First-principles data

1. reaction IrCp(CO)2* → IrCp(CO)* + CO* on Ir(211) precovered with 5.5 H per nm², A = 1.82 nm²: harmonic transition-state theory on r2SCAN+rVV10//rev-vdW-DF2 (remark: the same calculation in rev-vdW-DF2 missed its lab check on clean surfaces' barriers; an adsorbate's ring lies on the surface, and has nearly left its metal; may be too fast, as any rise to the separated fragments isn't counted) lg(k_fwd/s⁻¹) at 200 °C 12.4, lg(k_fwd/s⁻¹) at 300 °C 12.5, lg(k_fwd/s⁻¹) at 400 °C 12.6
2. ferroelectric orthorhombic HfO2, (Sr_Hf + Sr_Hf) complex, ground-state structure at each charge state q: DD-r2SCAN (remark: the supercell may bias an open shell's anisotropy; not checked against measurements) rate of change of formation energy with (001) in-plane biaxial tensile strain at charge 0 -462 meV/%, strain coefficient of the formation energy for uniaxial stress along [100], tension positive, charge state q = 0 -95 meV/%
3. the gas-phase insertion Al(CH3)2Cl + SiHCl → Al(SiHCl2)(CH3)2: r2SCAN-D4//ωB97X-D3(BJ) ΔH of reaction at 298 K -130.0 kJ/mol
4. (-111) HfF4, reaction Hf* + 4 F* + 3 Zn(C2H5)2(g) → Hf vacancy + HfF(C2H5)3(g) + 3 ZnF(C2H5)(g) at a top Hf atom (originally bonded to 6 F), cell area 1.78 nm²: RPBE//r2SCAN+rVV10 (remark: r2SCAN+rVV10 missed its lab check on which materials etch) overall reaction energy, normalized per atom removed 4.79 eV
5. tetragonal (P42/nmc) Hf0.5Zr0.5O2, clamped to the polar phase's (101) plane at +3% biaxial strain, in its own lowest orientation, one quasi-random Hf16Zr16O64 cell: DFT-PBEsol (remark: not checked against measurements; the tetragonal cell is distorted, and is tetragonal only on average) short lattice constant of the pseudocubic cell 5.045 Å, length of the longest pseudocubic cell edge 5.195 Å
6. a C vacancy near the interface of nitrided SiO2 on the polar faces of 4H-SiC, 1.3 Å into the 4H-SiC from interface 1, the Si face, (0001), of 4H-SiC against nitrided SiO2, at a site bonded to 4 Si: DFT-HSE06 (remark: one site in one model) total spin moment in charge state -2 0.00 Bohr magnetons, d(Si–Si), shortest across the vacancy in the -2 charge state 2.36 Å
7. tetragonal (P42/nmc) ZrO2 with Ge on 3.12% of the cation sites and Sn on 3.12% of the cation sites, stress-free, one quasi-random Zr30GeSnO64 cell: DFT (LDA) (remark: the same calculation in r2SCAN+rVV10 missed its lab check) ⟨ε^S⟩, static relative permittivity 36.8, lowest principal static dielectric constant at constant strain 22.2, median principal value of the static relative permittivity tensor, constant strain 43.0, highest principal static k value at fixed strain 45.2
8. hydroxylated hexagonal La2O3(0001), with 10.0 OH per nm², band of the bend of OH bonded to three La (mixed with the bend of OH bonded to Hf and two La; the 2nd highest in wavenumber of 4 such; 2 modes per cell) at the reacting site before the step O-H* + O-HfCl3* → (O)2HfCl2* + HCl (earlier: HfCl4 binds at O-H and loses Cl as HCl), 1.2 nm² cell: rev-vdW-DF2 (remark: not checked against measurements; one of several forms of this termination) per-cell infrared absorption intensity for light polarized normal to the surface 21 km/mol
9. reaction Ni(Me-amd)2* + H* → Ni(Me-amd)* + HMe-amd* on Al/Ni-terminated NiAl(110) precovered with 11.0 H per nm², 1.64 nm² cell, HMe-amd: N,N'-dimethylacetamidine, Me-amd: N,N'-dimethylacetamidinate: harmonic transition-state theory on RPBE//rev-vdW-DF2 (remark: the barrier may be far too high, as the path may not begin at the reactant's lowest pose; the surface itself rearranges; the layer rearranges into a higher form than its reference, and a lower one may exist; the path's real top is probably higher; the barrier may be too low, as DFT didn't follow the whole path; a lower path may have been missed; only an estimate, as no saddle converged; may be too fast, as any rise to the separated fragments isn't counted) 200 °C forward rate constant per site at unit coverages, log10(k/s⁻¹) -9.2, 300 °C forward rate constant per site at unit coverages, log10(k/s⁻¹) -5.2, 400 °C forward rate constant per site at unit coverages, log10(k/s⁻¹) -2.4
10. α-cristobalite SiO2(101) with a single-silanol density of 4.9 nm⁻², band of the rock of CH3 bonded to Mo (mixed with the Mo-C stretch of CH3 bonded to Mo; the lower in wavenumber of 2 such; one mode per cell) at the reacting site after the step O-MoCl4* + AlMe3 → O-MoMeCl3* + AlMe2Cl (earlier: MoCl5 binds at O-H and loses Cl as HCl), simulation cell of 1.6 nm²: r2SCAN+rVV10 (remark: not checked against measurements; the product may have lower forms) per-cell infrared absorption intensity for light polarized normal to the surface 4.4 km/mol
11. bcc Fe (Im-3m), Pt_Fe defect: RPBE (remark: this method missed its lab check) isotropic elastic dipole (positive for lattice expansion) 10.3 eV
12. the reaction SiH2Cl2* → SiH2Cl* + Cl* on Si-terminated MnP-type RhSi(011) (axes b < a < c) precovered with 4.4 CH2CHCH2 per nm², 1.58 nm² cell: rev-vdW-DF2 (remark: the barrier may be too high, as the path starts above the reactants' lowest state; the layer rearranges into a higher form than its reference, and a lower one may exist) breaking Si-Cl bond distance at the TS 2.22 Å, TS imaginary mode frequency with a frozen slab (absolute value) 234 cm-1, net adsorbate charge at the transition state from Bader analysis -0.27 e, change in forward activation energy on including zero-point energy -0.03 eV